First-principles data

Compound; Space group; Case; Theory; Remark; Result
orthorhombic Hf0.5Zr0.5O2(100) on amorphous SiO2; -; "Zr atom (bonded to 6 O at 2.10 to 2.30 Å and 1 Cl at 2.42 Å; bonded to the added Cl; 1.7 Å into the orthorhombic Hf0.5Zr0.5O2 from the interface) at an O vacancy with added Cl (charge 0; spin moment 1 μB; 0.6 Å into the orthorhombic Hf0.5Zr0.5O2 from the interface) in a stack"; PBEsol ΔSCF on HSE06 geometries; "atoms' shifts narrowly missed their lab check; one small model of the interface; the alloy is an ordered stand-in; the mean of any spin-split line"; E_B(Zr 3d, with defect) − E_B(Zr 3d, same atom without defect) -1.08 eV
monoclinic zirconia; P2₁/c, #14; Cl(O), charge +3, on the O site with 3 Zr at 2.05 to 2.16 Å, atom: Zr with 6 O at 2.00 to 2.30 Å and 1 Cl at 2.50 Å, 2.4 Å from the defect; HSE06 ΔSCF on r2SCAN geometries; "such values missed their lab check, which had only other elements; metastable, as the same atoms form a lower defect"; Zr 3d core-level shift relative to the perfect crystal 0.79 eV